Computed values

With vdW-DF-cx, we obtain for RbK2TlCl4 (P2/m) a calculated E_gap of 4.24 eV.
With hybrid DFT (HSE06), we obtain for TiAs (P6_3/mmc) (at 5 GPa) a calculated E_gap of 0.00 eV.
Calculations on CN (Pnnm) with hybrid DFT (HSE06) yield a calculated E_gap of 5.24 eV.
With hybrid DFT (HSE06), we obtain for CGe9Si2 (P3m1) a calculated E_gap of 0.00 eV.
With hybrid DFT (HSE06), we obtain for MgSiO3 (C2/m) (+2.4% biaxial strain in the (001) plane) a calculated E_gap of 6.22 eV. When unstrained MgSiO3 (enstatite, Pbca) is measured, the band gap is 8.8 eV (300 K, normal-incidence specular reflectance).
Calculations on Hf2CGe (R3m) with r2SCAN+rVV10 yield a calculated E_gap of 0.00 eV.
Calculations on TaMoN2 (Pmm2) with LDA+SOC yield a calculated E_gap of 0.00 eV.
Calculations on NiAs-type BaO (P6_3/mmc) (uniaxial ε_[1-100] = +2.4%, ε_⊥ = 0) with B3LYP yield a calculated E_gap of 4.16 eV. In experiments on unstrained BaO (Fm-3m), the band gap is 4.2 eV (single crystal).
With hybrid DFT (HSE06), we obtain for ordered PbZnSe1.5Te0.5 (C2) a calculated E_gap of 1.43 eV.
Calculations on HfAlC2 (P4/mmm) (uniaxially strained by +2.4% along [001]) with hybrid DFT (HSE06) yield a calculated E_gap of 0.00 eV.
With DFT-PBEsol, we obtain for ordered AgGaS1.5Te0.5 (C2) a calculated E_gap of 0.72 eV.
With DFT (r2SCAN), we obtain for LiAlSn2O6 (R3) a calculated E_gap of 3.27 eV.
Calculations on CaScAs (P4/nmm) with WC yield a calculated E_gap of 0.00 eV.
With DFT (r2SCAN), we obtain for Nb3Co2Al3 (P-62m) a calculated E_gap of 0.00 eV.
Calculations on MgCd3S4 (P-4m2) with DFT (LDA) yield a calculated E_gap of 1.26 eV.
Calculations on HfTi2N2 (Immm) with WC yield a calculated E_gap of 0.00 eV.
Calculations on YNi2Si2 (I4/mmm) (-1% equibiaxial strain in (110)) with OFR2 yield a calculated E_gap of 0.00 eV.
With hybrid DFT (HSE06), we obtain for YN (P63/mmc) a calculated E_gap of 1.72 eV. Experiment gives YN (Fm-3m) a band gap of 1.5 eV.
Calculations on In2AlP2As (I-4m2) with MN15-L yield a calculated E_gap of 1.63 eV.
With DFT-PBEsol, we obtain for La2Zr2O5Te2 (I4/mmm) (at 9 GPa) a calculated E_gap of 0.40 eV.
With hybrid DFT (HSE06), we obtain for VTa4NbC6 (P3m1) a calculated E_gap of 0.00 eV.
With DFT-PBEsol, we obtain for LaCu4In (F-43m) (remark: doubtful: the gap is so narrow that the bands may be crossed or inverted) a calculated E_gap of 0.03 eV.
Calculations on K2ScBO4 (I-4) with DD-RSH-CAM yield a calculated E_gap of 7.48 eV.
With DFT-PBEsol, we obtain for HfZr3Pd2 (P4mm) (at 4 GPa) a calculated E_gap of 0.00 eV.